Calculated properties

r2SCAN predicts that La$_5$Ni$_2$Zn (space group #140) has a states at the Fermi level of 0.91 per eV per atom.

r2SCAN predicts that RhIrB (space group #43) has a states at the Fermi level per eV per atom of its element (Rh 4d) of 1.59, a states at the Fermi level per eV per atom of its element (Ir 5d) of 0.83 and a states at the Fermi level per eV per atom of its element (B 2p) of 0.11.

r2SCAN gives BaCu2Si2O7 (space group Pnma) an electron density of states mass of 11 m_e, an effective density of conduction states at 300 K of 9.4e+20 per cm³, a distance to the next conduction band of its spin of 0.00 eV, a hole mass of 12 m_e, a hole density of states mass of 12 m_e and an effective density of valence states at 300 K of 1.1e+21 per cm³.

r2SCAN+U+rVV10 predicts that KHgCoCl5 (space group C2/c) has a mean Bader charge (K) of 0.88 e, a mean Bader charge (Hg) of 0.97 e, a mean Bader charge (Co) of 1.23 e and a mean Bader charge (Cl) of -0.62 e.

r2SCAN gives La2AgS4 (space group P21/c) a mean Bader basin volume (Ag) of 19.7 Å³, a mean Bader basin volume (La) of 20.9 Å³ and a mean Bader basin volume (S) of 25.3 Å³.

r2SCAN gives Zr$_3$Ni$_2$Pt$_2$As$_4$ (space group #6) a mean Bader basin volume (Zr) of 13.6 Å³, a mean Bader basin volume (Ni) of 12.8 Å³, a mean Bader basin volume (Pt) of 21.2 Å³ and a mean Bader basin volume (As) of 20.2 Å³.

r2SCAN+rVV10 shifted to the HSE06 gap predicts that C$_6$H$_{12}$N$_2$O$_4$ (space group #4) has an onset of direct absorption at 1 per μm of 6.22 eV, a computed onset above band gap of 0.00 eV, an onset of direct absorption at 10 per μm of 6.28 eV, a direct absorption at 589 nm of 0.00 per μm and an efficiency of an ideal solar cell 0.5 μm thick by direct absorption of 0.0 %.

r2SCAN predicts that LaY$_2$Ru$_2$ (space group #127) has an electrons per atom (filled shells, La 5d) of 2.3, a band centre from the Fermi level (filled shells, La 5d) of -2.00 eV, an electrons per atom (filled shells, La 4f) of 0.2, a band centre from the Fermi level (filled shells, La 4f) of -1.35 eV, an electrons per atom (filled shells, Y 4d) of 1.9 and a band centre from the Fermi level (filled shells, Y 4d) of -2.06 eV.

r2SCAN+rVV10 gives Na$_2$UPuTe$_4$ (space group #10) a states at the Fermi level of 0.30 per eV per atom.

r2SCAN predicts that Li$_2$EuSiO$_4$ (space group #121) has an electron mass (in the ab plane) of 0.51 m_e and an electron mass (along c) of 0.56 m_e.

r2SCAN predicts that SrMg4Si2 (space group P42/mnm) has a reflectance (450 nm) of 56 %, a reflectance (550 nm) of 57 %, a reflectance (633 nm) of 56 % and a reflectance (650 nm) of 56 %.

r2SCAN+rVV10 gives Cs$_3$NpS$_4$ (space group #65) a distance to the next valence band of its spin of 0.01 eV.

r2SCAN+rVV10 shifted to the HSE06 gap predicts that Nb$_3$SeBr$_4$Cl$_3$ (space group #156) has a computed onset above band gap of 0.00 eV, an onset of direct absorption at 10 per μm of 1.84 eV, a direct absorption at 589 nm of 6.1 per μm and an efficiency of an ideal solar cell 0.5 μm thick by direct absorption of 26.2 %.

r2SCAN predicts that Ba$_3$SrTi$_4$O$_{12}$ (space group #107) has an electron mass (in the ab plane) of 0.48 m_e and an electron mass (along c) of 12 m_e.

r2SCAN gives AuCu3-type YTl$_3$ an absorption of a small sphere in water (400 to 700 nm) of 16 μm²/μm³ and an absorption of a small sphere in water (700 to 1350 nm) of 2.9 μm²/μm³.

r2SCAN predicts that Zr$_2$TaCu$_6$ (space group #191) has a quadrupole coupling size (Ta) of 277 MHz, a highest NQR line (Ta) of 59.4 MHz, a field gradient Vzz (Cu) of 4.82 ×10²¹ V/m², a field gradient's asymmetry (Cu) of 0.16, a quadrupole coupling size (Cu) of 25.6 MHz and a highest NQR line (Cu) of 12.9 MHz.

HSE06 predicts that V$_3$O$_5$F (space group #7) has a computed band gap of 1.69 eV.

r2SCAN predicts that Na3Ga3GeO8 (space group R-3m) has an electron density of states mass of 0.35 m_e, an effective density of conduction states at 300 K of 5.3e+18 per cm³, a distance to the next conduction band of 2.81 eV, a hole mass of 1.8 m_e, a hole density of states mass of 12 m_e and an effective density of valence states at 300 K of 1e+21 per cm³.

r2SCAN predicts that the Mössbauer signal from 119Sn nuclei in Ba$_2$Ag$_3$Ga$_4$Sn (space group #115) has an isomer shift against CaSnO3 or SnO2 (Sn) of 2.05 mm/s, a quadrupole splitting (Sn) of 0.87 mm/s, a field gradient Vzz (Sn) of -10.5 ×10²¹ V/m² and a field gradient's asymmetry (Sn) of 0.00.

r2SCAN predicts that Sc$_3$Ni$_7$Al$_2$ (space group #166) has a resistivity times mean free path along worst axis of 19.7 ×10⁻¹⁶ Ω m².

r2SCAN shifted to the HSE06 gap gives Rb$_3$La$_3$NpO$_8$ (space group #166) an onset of direct absorption at 1 per μm of 3.33 eV, a computed onset above band gap of 0.20 eV, an onset of direct absorption at 10 per μm of 6.14 eV, a direct absorption at 589 nm of 0.00 per μm and an efficiency of an ideal solar cell 0.5 μm thick by direct absorption of 1.6 %.

r2SCAN+rVV10 predicts that C14H10N2O2 (space group P-1) has a volume of 9.5 Å³ per atom.

r2SCAN + SOC gives AgNi$_2$S$_4$ (space group #227) a spin magnetisation of 0.10 T.

r2SCAN gives AuSnSe$_2$ (space group #166) a bulk modulus of 77 GPa.